a learned potential predicts that SiSrO$_{x}$ glass (Si:Sr = 92:8) has a ρ of 2.389 g cm⁻³, a number of atoms per unit volume of 66.07 atoms/nm³ and a mean coordination number (CN) of cations of 4.197.